Relaxed structures from a DFT study of a Si dangling bond (backed by three C) near the interface of nitrided SiO2 on the polar faces of 4H-SiC

They can include metastable forms and reference structures, such as a clean host or a free molecule. Learned potentials proposed many of the starting structures, and made any amorphous part.

A reaction's end (C83ClH3N13O62Si122, net moment 1 μB), relaxed in r2SCAN:
284
Lattice="11.0972 0 0 -0.4268 11.089 0 -0.4669 -0.38 26.8402" pbc="T T T"
C 7.988 0.707 0.547
C 2.031 2.061 0.712
C 3.291 7.29 0.691
C 0.214 7.95 0.681
C 10.135 2.941 0.795
C 6.345 6.517 0.752
N 5.008 1.381 0.92
C 1.221 5.06 0.863
N 8.378 8.789 0.882
N 5.409 9.569 0.862
N 2.453 10.252 0.938
N 10.546 10.974 0.894
N 7.098 3.611 0.966
N 4.197 4.287 0.968
N 9.255 5.826 1
Si 9.733 1.138 1.308
Si 5.031 7.856 1.277
Si 1.998 8.553 1.328
Si 10.049 9.291 1.29
Si 7.106 10.011 1.251
Si 1.579 0.326 1.359
Si 6.683 1.906 1.351
Si 3.761 2.592 1.36
Si 0.769 3.335 1.425
Si 8.781 4.138 1.427
Si 5.845 4.779 1.433
Si 2.948 5.518 1.425
Si 8.053 7.079 1.399
Si 4.142 10.761 1.358
Si -0.154 6.252 1.463
C 1.579 0.382 3.246
C 9.686 1.137 3.211
C 6.711 1.861 3.239
C 4.996 7.776 3.193
C 1.995 8.5 3.224
C 10.128 9.242 3.204
C 7.131 10.032 3.18
C 4.144 10.737 3.245
C 3.714 2.595 3.254
C 0.748 3.337 3.29
C 8.834 4.091 3.293
C 5.858 4.832 3.297
C 2.885 5.567 3.291
C -0.117 6.291 3.313
C 7.983 7.06 3.273
Si 8.839 10.49 3.841
Si 6.278 0.144 3.873
Si 3.288 0.874 3.886
Si 0.302 1.608 3.882
Si 8.408 2.357 3.886
Si 5.427 3.093 3.895
Si 2.455 3.833 3.91
Si 10.549 4.565 3.919
Si 7.559 5.332 3.917
Si 4.585 6.067 3.901
Si 1.593 6.79 3.904
Si 9.692 7.542 3.901
Si 6.701 8.301 3.855
Si 3.712 9.009 3.859
Si 0.724 9.742 3.868
C 8.837 10.485 5.748
C 6.276 0.142 5.774
C 3.289 0.879 5.779
C 0.3 1.612 5.773
C 8.412 2.356 5.778
C 5.431 3.097 5.782
C 2.447 3.839 5.793
C 10.549 4.574 5.798
C 7.558 5.329 5.796
C 4.58 6.068 5.787
C 1.588 6.796 5.793
C 9.689 7.542 5.787
C 6.696 8.287 5.763
C 3.711 9.008 5.766
C 0.728 9.741 5.766
Si 1.581 0.376 6.392
Si 9.69 1.115 6.388
Si 6.706 1.865 6.409
Si 3.727 2.605 6.405
Si 0.735 3.341 6.404
Si 8.833 4.089 6.402
Si 5.851 4.827 6.413
Si 2.876 5.569 6.41
Si -0.128 6.309 6.406
Si 7.979 7.055 6.412
Si 4.995 7.789 6.41
Si 2.008 8.519 6.415
Si 10.118 9.263 6.403
Si 7.129 10.003 6.399
Si 4.139 10.736 6.402
C 1.581 0.373 8.275
C 9.689 1.112 8.268
C 6.704 1.87 8.299
C 3.73 2.61 8.285
C 0.734 3.344 8.286
C 8.826 4.095 8.274
C 5.845 4.825 8.299
C 2.876 5.569 8.29
C -0.134 6.316 8.283
C 7.98 7.051 8.305
C 4.991 7.785 8.302
C 2.004 8.519 8.314
C 10.119 9.268 8.297
C 7.126 10.002 8.293
C 4.135 10.737 8.297
Si -0.12 -0.099 8.93
Si 7.985 0.638 8.928
Si 4.995 1.374 8.931
Si 2.031 2.087 8.884
Si 10.091 2.845 8.864
Si 7.129 3.6 8.93
Si 4.143 4.335 8.942
Si 1.162 5.104 8.888
Si 9.267 5.811 8.93
Si 6.27 6.549 8.934
Si 0.29 8.03 8.947
Si 8.413 8.779 8.932
Si 5.415 9.507 8.933
Si 2.427 10.243 8.946
Si 3.287 7.287 8.953
C 2.039 2.078 10.747
C 10.082 2.845 10.716
C -0.115 -0.089 10.84
C 7.985 0.642 10.82
C 4.988 1.379 10.83
C 7.135 3.605 10.828
C 1.163 5.116 10.752
C 9.268 5.811 10.83
C 6.272 6.536 10.823
C 8.422 8.79 10.823
C 5.398 9.509 10.825
C 4.143 4.337 10.854
C 3.283 7.283 10.857
C 0.278 8.027 10.861
C 2.417 10.239 10.862
Si 0.727 3.345 11.152
Si 9.7 1.152 11.433
Si 6.7 1.88 11.435
Si 8.861 4.077 11.437
Si 7.971 7.069 11.435
Si 7.108 9.992 11.443
Si 1.583 0.404 11.498
Si 3.7 2.61 11.458
Si 5.861 4.829 11.475
Si 2.846 5.555 11.484
Si -0.128 6.286 11.487
Si 5.016 7.771 11.485
Si 1.986 8.502 11.48
Si 10.114 9.288 11.476
Si 4.134 10.74 11.451
C 0.727 3.338 12.878
C 9.722 1.183 13.338
C 6.678 1.903 13.308
C 8.022 7.038 13.314
C 7.114 10.072 13.336
C 3.682 2.619 13.371
C 8.896 4.059 13.366
C 5.897 4.845 13.4
C 2.818 5.508 13.428
C 4.916 7.715 13.423
C 1.955 8.496 13.38
C 10.1 9.318 13.398
C 4.13 10.723 13.352
C 1.584 0.425 13.496
C -0.132 6.263 13.453
Si 6.677 8.284 13.553
Si 6.248 0.189 13.945
Si 0.352 1.85 13.901
Si 8.401 2.367 13.934
Si 2.206 3.743 13.89
Si -0.379 4.392 13.906
Si 7.657 5.33 13.946
Si 3.662 8.997 13.907
Si 3.324 0.899 14.008
Si 5.414 3.139 13.989
Si 9.673 7.588 13.981
Si 8.804 10.574 13.956
Si 4.536 5.962 14.065
Si 1.565 6.736 14.082
Si 0.706 9.755 14.073
C 0.732 3.308 15.2
O 3.626 0.973 15.637
O 8.38 2.199 15.579
O 7.94 5.451 15.566
O 3.497 8.943 15.563
O 8.558 10.753 15.595
N 6.287 0.439 15.689
O 4.534 5.686 15.713
N 9.478 7.781 15.701
N 5.358 3.116 15.754
N 0.732 9.432 15.828
N 1.638 6.8 15.868
H 5.068 8.648 16.122
Si 7.913 0.76 16.203
Cl 6.385 8.472 16.17
Si 5.043 1.481 16.296
H 0.719 3.28 16.289
Si 2.117 8.438 16.309
Si 8.979 6.311 16.461
Si 5 4.497 16.743
O 10.363 5.448 16.708
Si -0.627 8.779 16.714
Si 0.618 6.253 17.183
O 6.122 5.151 17.727
O 0.052 7.69 17.728
O 7.892 0.833 17.788
O 3.906 3.932 17.846
O 8.24 6.724 17.814
O 2.626 8.438 17.825
O 4.897 1.518 17.915
O 9.759 9.684 17.851
O 1.169 5.65 18.606
Si 6.886 6.287 18.58
O 0.282 0.647 18.843
Si 3.995 2.59 18.767
O 5.945 7.58 18.841
O 2.514 1.99 18.99
Si 10.015 10.465 19.239
Si 7.619 0.355 19.299
Si 2.469 8.853 19.371
O 6.047 10.284 19.367
O 2.073 10.419 19.381
Si 1.721 0.739 19.588
O 9.01 -0.25 19.813
Si 5.532 8.796 19.826
O 7.453 5.709 19.966
Si 0.693 6.36 20.029
O 3.936 8.771 20.03
O 10.155 6.182 20.128
O 1.428 7.829 20.085
O 7.413 1.711 20.154
O 4.638 2.799 20.226
O -0.371 9.799 20.575
Si 8.831 5.477 20.783
O 8.967 3.852 20.917
O 1.415 0.857 21.189
O 6.187 8.419 21.242
Si 7.93 2.679 21.362
O 1.217 5.643 21.389
Si 5.139 2.601 21.748
Si 0.215 10.66 21.846
O 6.561 3.364 21.917
O 5.445 1.055 22.16
O 8.586 6.139 22.228
O 7.611 10.387 22.179
O 8.653 1.8 22.516
Si 6.611 9.192 22.577
O 10.533 0.016 22.801
O 3.993 3.106 22.755
O 1.278 9.893 22.801
Si 8.976 0.297 23.023
Si 1.307 5.776 22.994
O 5.335 9.819 23.334
O 2.356 6.92 23.438
O 1.843 4.367 23.547
Si 7.741 6.591 23.509
O 7.355 8.148 23.513
Si 5.285 0.25 23.559
O 6.406 5.688 23.662
O -0.088 6.123 23.724
O 3.721 0.23 23.874
Si 3.193 3.651 24.039
Si 2.046 10.351 24.162
O 8.608 -0.005 24.587
O 4.6 7.307 24.68
O 6.136 0.91 24.79
O 4.208 4.67 24.78
Si 5.305 5.851 24.825
O 8.646 6.493 24.823
Si 3.004 7.518 24.785
O 2.592 9.054 24.931
O 1.511 0.119 25.128
O 2.652 2.524 25.066
Si 10.146 6.039 25.093
O -0.05 2.139 25.202
O 8.283 2.368 25.342
Si 7.6 0.875 25.521
O 10.018 4.456 25.457
Si 1.428 1.643 25.68
Si 9.748 2.904 25.818
O 2.538 6.696 26.113
O -0.276 7.145 26.11
O 6.137 5.862 26.203
H 0.802 4.684 26.613

A reaction's end (C83ClH3N13O62Si122, net moment 1 μB), relaxed in r2SCAN:
284
Lattice="11.0972 0 0 -0.4268 11.089 0 -0.4669 -0.38 26.8402" pbc="T T T"
C 7.985 0.703 0.543
C 2.027 2.059 0.711
C 3.286 7.29 0.692
C 0.209 7.948 0.682
C 10.13 2.939 0.794
C 6.341 6.516 0.752
N 5.004 1.378 0.921
C 1.215 5.059 0.862
N 8.373 8.787 0.883
N 5.404 9.567 0.863
N 2.448 10.25 0.938
N 10.542 10.971 0.894
N 7.094 3.609 0.967
N 4.192 4.285 0.97
N 9.25 5.824 1.002
Si 9.728 1.136 1.305
Si 6.679 1.903 1.347
Si 5.027 7.854 1.277
Si 1.993 8.552 1.329
Si 10.045 9.289 1.29
Si 7.102 10.009 1.25
Si 1.575 0.325 1.357
Si 3.756 2.589 1.359
Si 0.764 3.332 1.422
Si 8.776 4.136 1.426
Si 5.841 4.778 1.431
Si 2.944 5.516 1.423
Si 8.048 7.077 1.4
Si 4.137 10.759 1.358
Si -0.159 6.25 1.462
C 1.575 0.379 3.246
C 9.681 1.135 3.21
C 6.707 1.858 3.239
C 4.991 7.774 3.194
C 1.99 8.498 3.226
C 10.123 9.24 3.205
C 7.126 10.03 3.181
C 4.139 10.735 3.245
C 3.71 2.592 3.255
C 0.743 3.335 3.289
C 8.829 4.089 3.294
C 5.854 4.829 3.298
C 2.88 5.565 3.291
C -0.122 6.289 3.313
C 7.978 7.058 3.275
Si 8.835 10.488 3.841
Si 6.274 0.141 3.873
Si 3.284 0.871 3.887
Si 0.297 1.606 3.881
Si 8.404 2.354 3.885
Si 5.423 3.091 3.895
Si 2.451 3.83 3.909
Si 10.544 4.562 3.918
Si 7.554 5.33 3.917
Si 4.581 6.064 3.9
Si 1.588 6.788 3.904
Si 9.688 7.54 3.901
Si 6.697 8.299 3.855
Si 3.708 9.007 3.859
Si 0.719 9.74 3.869
C 8.832 10.482 5.749
C 6.272 0.14 5.776
C 3.286 0.875 5.782
C 0.296 1.609 5.773
C 8.408 2.353 5.779
C 5.428 3.095 5.784
C 2.443 3.836 5.792
C 10.544 4.571 5.797
C 7.553 5.326 5.798
C 4.576 6.065 5.788
C 1.583 6.793 5.794
C 9.684 7.539 5.788
C 6.691 8.284 5.765
C 3.707 9.006 5.768
C 0.722 9.738 5.768
Si 1.577 0.372 6.393
Si 9.686 1.112 6.388
Si 6.702 1.862 6.41
Si 3.723 2.602 6.406
Si 0.731 3.337 6.402
Si 8.829 4.087 6.401
Si 5.847 4.826 6.415
Si 2.871 5.565 6.409
Si -0.133 6.306 6.405
Si 7.974 7.052 6.411
Si 4.99 7.786 6.41
Si 2.003 8.516 6.415
Si 10.113 9.261 6.405
Si 7.124 10.001 6.399
Si 4.137 10.732 6.405
C 1.578 0.369 8.275
C 9.684 1.108 8.269
C 6.7 1.867 8.301
C 3.727 2.607 8.286
C 0.731 3.34 8.284
C 8.822 4.093 8.276
C 5.842 4.825 8.305
C 2.872 5.565 8.289
C -0.14 6.312 8.283
C 7.975 7.049 8.306
C 4.986 7.781 8.304
C 1.999 8.516 8.314
C 10.112 9.264 8.3
C 7.122 9.998 8.295
C 4.133 10.731 8.304
Si -0.122 -0.102 8.931
Si 7.981 0.634 8.927
Si 4.991 1.371 8.934
Si 2.029 2.083 8.884
Si 10.088 2.842 8.862
Si 7.125 3.597 8.931
Si 4.138 4.331 8.943
Si 1.157 5.099 8.886
Si 9.261 5.81 8.929
Si 6.266 6.55 8.938
Si 3.28 7.283 8.947
Si 0.285 8.026 8.946
Si 8.406 8.776 8.935
Si 5.414 9.5 8.938
Si 2.424 10.24 8.948
C 2.038 2.073 10.747
C 10.079 2.842 10.712
C 1.157 5.111 10.748
C -0.116 -0.093 10.839
C 7.981 0.641 10.826
C 4.986 1.372 10.83
C 7.131 3.604 10.826
C 9.262 5.808 10.836
C 6.267 6.551 10.835
C 8.406 8.784 10.832
C 5.406 9.491 10.84
C 4.14 4.334 10.854
C 3.267 7.275 10.853
C 0.269 8.023 10.855
C 2.416 10.235 10.862
Si 0.725 3.339 11.151
Si 9.702 1.151 11.435
Si 6.693 1.881 11.44
Si 8.858 4.069 11.437
Si 7.979 7.054 11.441
Si 7.112 10.008 11.446
Si 1.583 0.399 11.502
Si 3.697 2.605 11.462
Si 5.858 4.828 11.479
Si 2.836 5.546 11.487
Si -0.128 6.282 11.488
Si 4.971 7.757 11.476
Si 1.973 8.501 11.483
Si 10.11 9.285 11.478
Si 4.133 10.734 11.46
C 0.727 3.333 12.876
C 9.718 1.178 13.333
C 6.678 1.894 13.309
C 7.98 7.07 13.321
C 7.102 10.018 13.338
C 3.682 2.617 13.373
C 8.894 4.056 13.354
C 5.897 4.84 13.397
C 2.815 5.51 13.425
C -0.137 6.258 13.443
C 4.95 7.729 13.395
C 1.953 8.492 13.367
C 10.101 9.315 13.392
C 4.13 10.722 13.353
C 1.585 0.421 13.498
Si 6.247 0.175 13.948
Si 0.352 1.844 13.901
Si 8.401 2.367 13.932
Si 2.206 3.742 13.892
Si -0.38 4.387 13.903
Si 7.656 5.332 13.937
Si 6.667 8.281 13.924
Si 3.666 8.994 13.923
Si 8.801 10.563 13.948
Si 3.327 0.896 14.015
Si 5.415 3.136 13.994
Si 9.671 7.585 13.971
Si 4.54 5.967 14.057
Si 1.56 6.74 14.085
Si 0.706 9.749 14.079
C 0.73 3.302 15.197
O 7.98 5.426 15.548
O 3.447 8.966 15.541
O 3.636 0.981 15.641
O 8.39 2.204 15.575
O 8.563 10.762 15.582
N 6.302 0.445 15.685
O 4.522 5.677 15.697
N 9.524 7.748 15.685
N 5.368 3.118 15.755
N 0.716 9.436 15.829
N 1.636 6.806 15.865
Cl 6.485 8.343 15.969
Si 7.923 0.765 16.203
Si 5.056 1.482 16.302
H 0.714 3.276 16.286
Si 2.115 8.451 16.302
Si 9.015 6.286 16.448
Si 5.005 4.508 16.738
O 10.396 5.422 16.699
Si -0.631 8.765 16.715
Si 0.63 6.255 17.187
H 4.62 9.977 17.439
O 6.129 5.177 17.709
O 0.037 7.68 17.738
O 7.906 0.846 17.786
O 3.915 3.946 17.845
O 8.298 6.681 17.812
O 2.577 8.442 17.829
O 9.733 9.668 17.845
O 4.924 1.543 17.921
O 1.182 5.657 18.613
Si 6.917 6.305 18.553
O 0.35 0.601 18.787
Si 4.014 2.609 18.772
O 6.034 7.646 18.761
O 2.542 1.992 19
Si 10.04 10.463 19.216
Si 7.656 0.394 19.309
Si 2.5 8.848 19.377
O 6.097 10.32 19.417
O 2.142 10.423 19.442
Si 1.757 0.729 19.586
O 9.067 -0.171 19.815
Si 5.577 8.811 19.788
O 7.452 5.732 19.959
Si 0.704 6.372 20.033
O 3.982 8.733 19.994
O 10.163 6.206 20.135
O 1.457 7.83 20.105
O 7.431 1.755 20.15
O 4.657 2.835 20.229
O -0.357 9.789 20.555
Si 8.831 5.509 20.779
O 8.974 3.886 20.934
O 1.39 0.867 21.174
O 6.22 8.403 21.208
Si 7.943 2.706 21.372
O 1.217 5.641 21.392
Si 5.149 2.623 21.751
Si 0.212 10.657 21.828
O 6.572 3.38 21.937
O 5.447 1.073 22.151
O 8.58 6.177 22.221
O 7.599 10.403 22.16
O 8.666 1.811 22.515
Si 6.607 9.195 22.543
O 10.528 -0.002 22.787
O 3.999 3.119 22.759
O 1.281 9.901 22.788
Si 8.975 0.3 23.009
Si 1.305 5.777 22.995
O 5.315 9.817 23.279
O 2.353 6.923 23.441
Si 5.282 0.248 23.536
Si 7.735 6.617 23.505
O 7.343 8.173 23.512
O 1.842 4.371 23.555
O 6.402 5.709 23.661
O -0.091 6.121 23.726
O 3.72 0.237 23.863
Si 3.195 3.659 24.042
Si 2.044 10.358 24.15
O 8.612 -0.007 24.575
O 4.595 7.317 24.693
O 6.137 0.886 24.778
O 4.208 4.678 24.785
Si 5.303 5.862 24.826
O 8.642 6.512 24.818
Si 2.998 7.526 24.786
O 2.586 9.063 24.926
O 1.51 0.127 25.119
O 2.655 2.53 25.07
Si 10.138 6.043 25.09
O -0.051 2.148 25.202
O 8.276 2.362 25.341
Si 7.599 0.865 25.51
O 9.999 4.46 25.457
Si 1.428 1.648 25.675
Si 9.74 2.904 25.815
O 2.529 6.704 26.115
O -0.281 7.142 26.113
O 6.138 5.866 26.204
H 0.795 4.684 26.612

A reaction's end (C83ClH3N13O62Si122, net moment 1 μB), relaxed in r2SCAN:
284
Lattice="11.0972 0 0 -0.4268 11.089 0 -0.4669 -0.38 26.8402" pbc="T T T"
C 7.99 0.715 0.55
C 2.035 2.062 0.712
C 6.348 6.519 0.746
C 3.294 7.292 0.686
C 0.216 7.951 0.669
C 10.142 2.942 0.795
N 5.011 1.383 0.92
C 1.227 5.062 0.863
N 8.38 8.792 0.877
N 5.411 9.573 0.859
N 2.456 10.255 0.935
N 10.549 10.976 0.891
N 7.102 3.613 0.965
N 4.2 4.289 0.967
N 9.258 5.827 0.995
Si 7.109 10.015 1.245
Si 9.736 1.141 1.306
Si 6.685 1.909 1.35
Si 5.034 7.859 1.27
Si 2 8.555 1.32
Si 10.052 9.293 1.282
Si 1.582 0.329 1.355
Si 3.764 2.593 1.357
Si 0.774 3.336 1.423
Si 8.785 4.14 1.42
Si 5.849 4.782 1.428
Si 2.953 5.52 1.422
Si 8.056 7.081 1.391
Si 4.144 10.764 1.354
Si -0.151 6.254 1.454
C 1.581 0.384 3.244
C 9.688 1.14 3.208
C 6.712 1.864 3.239
C 4.998 7.779 3.188
C 1.996 8.503 3.219
C 10.13 9.244 3.199
C 7.133 10.036 3.176
C 4.145 10.74 3.242
C 3.716 2.598 3.253
C 0.751 3.34 3.288
C 8.836 4.094 3.289
C 5.86 4.834 3.294
C 2.888 5.57 3.289
C -0.115 6.294 3.306
C 7.984 7.063 3.267
Si 6.703 8.304 3.848
Si 8.841 10.493 3.835
Si 6.279 0.147 3.869
Si 3.29 0.876 3.883
Si 0.304 1.611 3.878
Si 8.41 2.36 3.881
Si 5.429 3.097 3.892
Si 2.458 3.836 3.906
Si 10.551 4.568 3.912
Si 7.561 5.335 3.91
Si 4.588 6.07 3.896
Si 1.595 6.793 3.897
Si 9.694 7.545 3.893
Si 3.713 9.012 3.852
Si 0.725 9.744 3.863
C 8.837 10.488 5.743
C 6.276 0.146 5.771
C 3.29 0.882 5.778
C 0.301 1.616 5.77
C 8.413 2.359 5.774
C 5.432 3.102 5.78
C 2.448 3.843 5.79
C 10.549 4.577 5.792
C 7.558 5.332 5.792
C 4.581 6.072 5.784
C 1.588 6.799 5.788
C 9.689 7.545 5.781
C 6.696 8.291 5.758
C 3.711 9.012 5.762
C 0.727 9.744 5.762
Si 1.581 0.379 6.388
Si 9.69 1.119 6.382
Si 6.706 1.869 6.404
Si 3.727 2.609 6.402
Si 0.735 3.344 6.399
Si 8.834 4.092 6.394
Si 5.852 4.833 6.409
Si 2.876 5.572 6.404
Si -0.127 6.313 6.398
Si 7.979 7.058 6.404
Si 4.994 7.793 6.403
Si 2.007 8.522 6.409
Si 10.118 9.267 6.397
Si 7.128 10.008 6.392
Si 4.141 10.738 6.399
C 1.58 0.377 8.27
C 9.688 1.116 8.263
C 6.703 1.875 8.294
C 3.729 2.614 8.281
C 0.733 3.348 8.281
C 8.825 4.098 8.267
C 5.845 4.833 8.299
C 2.875 5.573 8.284
C -0.134 6.319 8.275
C 7.979 7.055 8.299
C 4.989 7.789 8.297
C 2.002 8.523 8.309
C 10.117 9.272 8.293
C 7.124 10.007 8.288
C 4.136 10.739 8.298
Si -0.121 -0.094 8.925
Si 7.984 0.644 8.918
Si 4.994 1.379 8.928
Si 2.03 2.091 8.88
Si 10.09 2.85 8.859
Si 7.129 3.606 8.925
Si 4.141 4.339 8.938
Si 1.161 5.107 8.882
Si 9.267 5.813 8.917
Si 6.268 6.558 8.929
Si 3.283 7.291 8.942
Si 0.287 8.033 8.939
Si 8.41 8.785 8.923
Si 5.416 9.508 8.93
Si 2.425 10.248 8.942
C 2.036 2.082 10.742
C 10.08 2.85 10.711
C 1.159 5.121 10.746
C -0.118 -0.084 10.834
C 7.984 0.655 10.815
C 4.987 1.382 10.824
C 7.133 3.616 10.821
C 4.14 4.343 10.848
C 9.271 5.808 10.819
C 6.268 6.559 10.826
C 0.27 8.031 10.85
C 8.408 8.793 10.818
C 5.406 9.501 10.832
C 3.269 7.284 10.851
C 2.415 10.243 10.854
Si 0.725 3.349 11.15
Si 9.702 1.16 11.433
Si 6.695 1.893 11.432
Si 8.859 4.076 11.439
Si 7.991 7.054 11.404
Si 7.114 10.023 11.426
Si 1.581 0.408 11.495
Si 3.697 2.614 11.454
Si 5.857 4.837 11.472
Si 2.838 5.555 11.485
Si -0.127 6.291 11.485
Si 4.974 7.767 11.472
Si 1.973 8.511 11.478
Si 10.109 9.293 11.471
Si 4.13 10.743 11.451
C 0.723 3.346 12.876
C 9.715 1.189 13.335
C 6.679 1.909 13.298
C 8.006 7.056 13.268
C 7.102 10.042 13.315
C 4.123 10.732 13.341
C 3.677 2.626 13.362
C 8.891 4.064 13.369
C 5.892 4.851 13.389
C 2.816 5.521 13.425
C -0.139 6.269 13.445
C 4.952 7.741 13.409
C 1.953 8.501 13.359
C 10.096 9.323 13.384
C 1.578 0.43 13.487
Si 6.706 8.277 13.818
Si 6.237 0.193 13.932
Si 0.349 1.855 13.899
Si 8.396 2.37 13.947
Si 2.205 3.752 13.889
Si -0.383 4.4 13.909
Si 7.647 5.343 13.927
Si 3.662 9.01 13.925
Si 8.797 10.574 13.944
Si 3.318 0.905 14.001
Si 5.408 3.145 13.986
Si 9.664 7.596 13.969
Si 4.54 5.976 14.062
Si 1.557 6.751 14.081
Si 0.701 9.757 14.069
C 0.73 3.315 15.198
O 7.91 5.495 15.543
H 6.74 8.372 15.495
O 3.428 8.985 15.537
O 3.608 0.989 15.627
O 8.379 2.189 15.591
O 8.536 10.754 15.574
N 6.275 0.482 15.654
N 5.34 3.129 15.745
O 4.533 5.7 15.703
N 9.45 7.795 15.684
N 0.699 9.439 15.816
N 1.615 6.816 15.86
Si 7.889 0.746 16.212
Si 5.028 1.491 16.285
H 0.718 3.288 16.287
Si 2.101 8.461 16.301
Si 8.947 6.336 16.463
Si 4.987 4.508 16.739
O 10.333 5.461 16.683
Si 10.442 8.792 16.705
Cl 6.241 8.838 16.797
Si 0.589 6.266 17.168
O 6.118 5.145 17.712
O 0.003 7.691 17.718
O 7.841 0.789 17.799
O 3.9 3.936 17.846
O 8.216 6.723 17.826
O 2.568 8.455 17.826
O 9.758 9.713 17.843
O 4.887 1.522 17.904
O 1.156 5.658 18.583
Si 6.889 6.237 18.614
Si 3.997 2.593 18.769
O 0.283 0.663 18.852
O 2.515 2.002 19.01
O 5.935 7.449 19.07
Si 10.019 10.476 19.24
Si 7.606 0.32 19.324
Si 2.446 8.859 19.372
O 2.068 10.431 19.407
O 6.058 10.234 19.479
Si 1.718 0.751 19.605
O 9.018 -0.246 19.824
O 7.504 5.549 19.927
Si 5.505 8.749 19.925
Si 0.696 6.351 20.019
O 3.902 8.757 20.039
O 10.166 6.145 20.14
O 1.4 7.831 20.081
O 7.417 1.694 20.165
O 4.656 2.787 20.225
O -0.368 9.807 20.577
Si 8.855 5.423 20.794
O 9.02 3.808 20.994
O 1.398 0.871 21.206
Si 7.944 2.649 21.381
O 1.245 5.634 21.373
O 6.068 8.405 21.387
Si 5.153 2.589 21.749
O 6.577 3.347 21.926
Si 0.214 10.659 21.854
O 5.454 1.043 22.18
O 8.561 6.154 22.201
O 7.625 10.333 22.197
O 8.641 1.756 22.537
Si 6.601 9.185 22.669
O 10.535 -0.015 22.829
O 4.005 3.098 22.754
O 1.293 9.898 22.799
Si 8.975 0.259 23.038
Si 1.321 5.77 22.978
O 2.363 6.916 23.433
O 1.85 4.362 23.539
Si 7.741 6.574 23.508
O 5.381 9.857 23.474
Si 5.292 0.283 23.603
O 7.366 8.133 23.581
O 6.402 5.673 23.656
O -0.079 6.117 23.704
O 3.723 0.242 23.891
Si 3.199 3.645 24.033
Si 2.055 10.351 24.163
O 8.581 -0.016 24.603
O 4.604 7.301 24.68
O 6.124 0.988 24.822
O 4.207 4.664 24.782
Si 5.306 5.843 24.82
O 8.653 6.435 24.812
Si 3.009 7.514 24.779
O 2.601 9.051 24.928
O 1.518 0.109 25.138
O 2.655 2.522 25.064
Si 10.165 6.028 25.079
O -0.044 2.121 25.2
O 8.299 2.379 25.341
Si 7.597 0.897 25.527
O 10.065 4.449 25.462
Si 1.436 1.636 25.677
Si 9.766 2.901 25.817
O 2.539 6.695 26.11
O -0.275 7.147 26.097
O 6.14 5.856 26.199
H 0.812 4.683 26.614
